Ca2Mg2ZrN4 [R-3m] by DFT-PBEsol -> enthalpy of formation -1.19 eV atom⁻¹
CaBeAl2B [I4mm] by DFT-r2SCAN -> enthalpy of formation -0.18 eV atom⁻¹
phi-AgIn2 [I4/mcm] by DFT-r2SCAN -> enthalpy of formation -0.05 eV atom⁻¹
zirconium(IV) chloride [I41/amd] by r²SCAN+rVV10 -> enthalpy of formation -2.09 eV atom⁻¹; vs experimental value: ZrCl4 (P2/c): formation enthalpy = -980.5 kJ/mol (single crystal, 298 K)
K2NbOBr5 [P4mm] by r²SCAN+rVV10 -> enthalpy of formation -1.65 eV atom⁻¹
KAuF2 [I4/mcm] by r²SCAN+rVV10 -> enthalpy of formation -1.80 eV atom⁻¹
Y2Ag2Cd [I4/mmm] by DFT-PBE -> enthalpy of formation -0.35 eV atom⁻¹
TaBeB [P63/mmc] by DFT-r2SCAN -> enthalpy of formation -0.71 eV atom⁻¹
CaInSbTe3 [C2/m] by rev-vdW-DF2 -> enthalpy of formation -0.67 eV atom⁻¹
AgSnBSe4 [I-4] by r²SCAN+rVV10 -> enthalpy of formation -0.26 eV atom⁻¹
NbO2F [P4/mmm] by DFT-r2SCAN -> enthalpy of formation -2.94 eV atom⁻¹
BaIrIn2 [Cmcm] by r²SCAN+rVV10 -> enthalpy of formation -0.49 eV atom⁻¹